At the PET-OMAD-S (machine-learned potential) level, neutral antisite In on the Zr sublattice in Zr$_{4}$Au$_{3}$In (P4/mmm) (32-atom cell, from the pure elements) shows an energy of formation of 0.6 eV. At the DFT (PBEsol) level, a (010) film of InBi (about 8 Å thick (on the ordered crystal's own axes), with Al for the outermost In) shows an average nearest-neighbor distance of 3.060 angstrom, a thickness between the outermost atoms of 5.332 angstrom and a nearest-neighbour separation between a substitutional atom and the host film of 3.007 angstrom. At the PET-OMat-S (machine-learned potential) level, NiPt$_{3}$Ag$_{2}$Cu$_{2}$Al$_{8}$ (Fmm2) shows a bulk modulus K of 119 GPa. At the r2SCAN+D3(BJ) level, the neutral In vacancy (next to 2 As, 1 P and 1 Sb) in In$_{5}$P$_{3}$AsSb (Cm) (30-atom cell) shows a calculated HOMO-LUMO gap of 0.095 eV. According to DFT (PBEsol), Ru$_{2}$CoCu (11$\bar{2}$0) (P$\bar{6}$m2) (5.2 Å film) has an electronic DOS in a window of about ±0.2 eV centered on the Fermi energy of 1.353 states/eV per atom, a spin polarization near E$_{F}$ of -6.39 % and a max. atomic spin moment m$_{s}$ of 1.541 μ_B. According to rev-vdW-DF2, Cd replacing Mg (8-fold site) in Mg$_{5}$Au$_{3}$ (P6$_{3}$/mcm) (1 in 20) (remark: doubtful: it includes the strain energy of another functional's geometry) has a substitution energy of 0.5 eV. According to HISS, SrAuP (001) (P2$_{1}$3) (13.1 Å film) has a CBM depth below vacuum of 3.5 eV. According to r2SCAN+rVV10, Sc replacing Sr in tetragonal double perovskite strontium zinc tungstate (1 in 6) has a total spin magnetic moment of the cell of 1 μ_B and a max. atomic spin moment m$_{s}$ of 0.198 μ_B. According to DFT (PBEsol), a neutral Te vacancy (site 5 of 5) in La4BiTe7 (P-4m2) (24-atom cell, from the pure elements) has an energy of formation of 3.4 eV. According to DFT (PBEsol), a two-dimensional crystal of HMnCl$_{3}$ has an ionization potential of 5.9 eV. At the SevenNet-l3i5 (machine-learned potential) level, BaRhBiO$_{6}$ (P312) shows a mean atomic volume of 17 Å^3/atom. At the HSE06 hybrid DFT level, Nb3Al2C (P4132) (remark: doubtful: it includes the strain energy of another functional's geometry) shows a formation energy from the elements of -0.6 eV atom⁻¹. At the BEEF-vdW level, Hf$_{2}$Ta$_{2}$C$_{3}$ (11$\bar{2}$0) (R3m) (4.8 Å film) (remark: doubtful: it includes the strain energy of another functional's geometry) shows a surface energy per unit area of 3.2 J/m^2. According to r2SCAN meta-GGA, MgAg$_{5}$ (Amm2) has an electronic DOS in a window of about ±0.4 eV centered on the Fermi energy of 0.264 states/eV per atom. At the r2SCAN meta-GGA level, a neutral Sc vacancy (4-fold site) in Sc4GeO8 (C2/m) (26-atom cell, from the pure elements) (remark: doubtful) shows an energy of formation of 13.1 eV. At the vdW-DF level, Nb replacing Ta in MgTaNi$_{2}$ (P4/mmm) (1 in 8) (remark: doubtful: it includes the strain energy of another functional's geometry) shows a substitution energy of 0.2 eV. According to AM05, Co replacing Ni (next to 3 Ge and 3 Si) in Pt$_{4}$Ni$_{4}$Ge$_{5}$Si$_{3}$ (Cm) (1 in 8) (remark: doubtful: it includes the strain energy of another functional's geometry) has a substitution energy of -0.1 eV. At the HISS level, Li substituting for Ag in Ag3Sn (Pm-3m) (1 in 24) (remark: doubtful) shows an electronic DOS in a window of about ±0.4 eV centered on the Fermi energy of 0.241 states/eV per atom. According to DFT (PBEsol), a sheet of WTe2 has an ionization potential of 4.7 eV. At the PET-MAD-S 1.6 (machine-learned potential) level, Ba$_{2}$Sc$_{2}$Au$_{2}$Te$_{3}$Se$_{3}$ (Pm) shows a S-wave velocity of the polycrystalline material of 1.824 km/s and a Debye temperature Θ$_{D}$ from the average sound velocity of 196.7 K. According to DFT (PBEsol), Bi substituting for As (site 1 of 3) in La2RhCo3As4 (C222) (1 in 12) has an electronic DOS in a window of about ±0.4 eV centered on the Fermi energy of 0.652 states/eV per atom, a spin polarization near E$_{F}$ of 3.53 %, a total spin magnetic moment of the cell of 2.606 μ_B and a max. atomic spin moment m$_{s}$ of 0.805 μ_B. At the r2SCAN+rVV10 level, Sn replacing In in Y$_{3}$Co$_{3}$In (Cmcm) (1 in 6) shows an electronic DOS in a window of about ±0.4 eV centered on the Fermi energy of 0.834 states/eV per atom, a spin polarization near E$_{F}$ of -26.80 %, a total spin magnetic moment of the cell of 13.14 μ_B and a max. atomic spin moment m$_{s}$ of 1.314 μ_B. At the PET-MAD-S 1.6 (machine-learned potential) level, neutral antisite Au on the Sc sublattice in BaScAuSe$_{3}$ (P2$_{1}$/m) (24-atom cell, from the pure elements) shows an energy of formation of 6.1 eV. At the PET-MAD-S 1.6 (machine-learned potential) level, K$_{4}$BeP$_{2}$ (11$\bar{2}$0) (R$\bar{3}$m) (13.8 Å film) shows a surface energy per unit area of 0.4 J/m^2.